Calculated properties

KLi2F3 in Immm, #71 by DD-r²SCANH+SOC => calculated direct band gap 13.51 eV